SC16 GaAs(001) surface [#205], 6.9 Å thick film | HSE06 hybrid DFT | computed energy gap: 1.96 eV; vs measured: bulk GaAs (cubic, F-43m): band gap = 1.35 eV
In3GaAl4P8 [Pm], neutral P vacancy (site 3 of 8), 32-atom cell | HSE06 hybrid DFT | computed largest gap near E_F: 1.013 eV | computed ε(lowest unoccupied) − ε(highest occupied): 0.000 eV
Mg2Au9Zn [P4/mmm], Hg substituting for Au (site 1 of 4), 1 in 18 | r2SCAN meta-GGA (remark: doubtful) | density of states within about 0.4 eV of the Fermi energy: 0.268 states/eV per atom
Au2Zn3 [#164], point defect Pd(Au), 1 of 18 replaced | MVS | density of states within about 0.4 eV of the Fermi energy: 0.332 states/eV per atom